Computed values

Zr5C4 (space group No. 166); r2SCAN+SOC; density of states within about 0.2 eV of the Fermi level 0.405 states/eV per atom